crystal & space group & case & method & remark & surface energy [J m⁻²] \\
\hline
CsSe2Y (0001) & R-3m, rhombohedral & - & r2SCAN+rVV10 & - & 0.52 \\
O6SSi3 (11-1) & P21, monoclinic & - & r2SCAN meta-GGA & perhaps lowered by a distortion & 0.99 \\
La2Ni2Zn (010) & Immm, orthorhombic & non-spin-polarized & r2SCAN meta-GGA & - & 0.92 \\
Co3Si (20-21) & P63/mmc, hexagonal & - & r2SCAN meta-GGA & - & 2.02 \\
Ca6HfO8 & Cmmm & (201) surface & r2SCAN meta-GGA & - & 0.82 \\
GeMoO4 (010) & P21212, orthorhombic & - & r2SCAN+U & - & 1.33 \\
NbSn6Y6Zr3 (0001) & P312, trigonal & - & r2SCAN meta-GGA & - & 1.26 \\
Bi3NaO8 (010) & Cmmm, orthorhombic & - & r2SCAN+rVV10 & - & 0.63 \\
Ge7HfSe24Si4 (10-2) & P1, triclinic & - & r2SCAN+rVV10 & may be polar & 0.62 \\
AlI5In2 (20-1) & C2/m, monoclinic & - & r2SCAN meta-GGA & - & 0.05 \\
Rb2ZnSiO4 & I-4 & (112) surface & r2SCAN+rVV10 & - & 0.83 \\
OsIr2 & Cmcm & (021) surface & r2SCAN meta-GGA & - & 2.94 \\
IrLa4O7 (100) & C2/m, monoclinic & - & r2SCAN meta-GGA & - & 1.03 \\
O7Pb2Ta2 (001) & C2, monoclinic & - & r2SCAN+rVV10 & - & 0.57 \\
N4ScZr3 (100) & Pm-3m, cubic & - & DFT (PBEsol) & - & 1.56 \\
B2Mo2Ru (110) & P4/mbm, tetragonal & - & r2SCAN meta-GGA & - & 3.05 \\